DFT results

Within SevenNet-l3i5 (machine-learned potential), AlRhCu2 intermetallic (No. 10) (at the lattice parameters of AlAgCu2) (remark: without LO-TO splitting) is found to have a maximum zone-center phonon frequency (no LO-TO splitting) of 257 cm-1.
Co5Cu intermetallic (No. 164) was studied in MEAM (force field) (remark: without LO-TO splitting), where its maximum zone-center phonon frequency (no LO-TO splitting) equals 266 cm-1.
Within HSE06@PBE, InNbO2S2 (No. 4) ((001) biaxial strain, ε = -1.6%) is found to have a calculated band-gap energy of 2.75 eV.
Within DFT (PBEsol), TiNbCu2 (Pmm2) (at 4 GPa) is found to have an electronic density of states near the Fermi level (within about 0.2 eV) of 0.707 states/eV per atom and a ⟨vF⟩ of 3.862 10⁵ m/s.
ordered W0.75Mo0.25O2 (No. 187) was studied in rVV10 (remark: without LO-TO splitting), where its maximum zone-center phonon frequency (no LO-TO splitting) equals 697 cm-1.
Ba2BiTaO6 (R-3) (-1% biaxial strain in the (0001) plane) was studied in PET-OMAD-S (machine-learned potential), where its average volume per atom equals 15.4 Å³/atom.
Cd2PI (R3m) was studied in mBJ, where its calculated band-gap energy equals 0.94 eV.
PtTa2P3F3 (No. 8) was studied in HSEsol, where its calculated band-gap energy equals 0.81 eV.
A 2D sheet of zirconium tin selenide ZrSnSe4 (at the lattice parameters of TiSnSe4) was studied in r2SCAN meta-GGA, where its electronic density of states near the Fermi level (within about 0.2 eV) equals 0.159 states/eV per atom.
Within DFT (PBEsol), the zirconium tantalum niobium nitride Zr2TaNb2N5 (No. 160) is found to have an electronic density of states near the Fermi level (within about 0.2 eV) of 0.402 states/eV per atom.
the scandium gallium phosphide ScGaP2 (No. 156) was studied in rSCAN (remark: doubtful: it includes the strain energy of another functional's geometry), where its ΔHf equals -0.80 eV atom⁻¹.
Within DFT (PBEsol), ScSnSe2I (No. 119) is found to have a B0 of 41 GPa.
Within DFT (PBEsol), WMo5N6 (C2/m) (-2% uniaxial strain along [010]) is found to have an electronic density of states near the Fermi level (within about 0.4 eV) of 0.459 states/eV per atom, an E(ε) − E(0) of 6.284 meV atom⁻¹ and a uniaxial tensile stress (negative in compression) of -10.50 GPa.
W2MoGeSi5 (Cm) (+1% biaxial strain in the (100) plane) was studied in DFT (PBEsol), where its average volume per atom equals 13.9 Å³/atom.
Within r2SCAN meta-GGA, Sn2SiGeSe8 (Pmmm) is found to have an electronic density of states near the Fermi level (within about 0.4 eV) of 0.304 states/eV per atom.
Within HSE06 hybrid DFT, a 2D sheet of MgGeI4 (at the lattice parameters of CdGeI4) is found to have a calculated band-gap energy of 3.15 eV.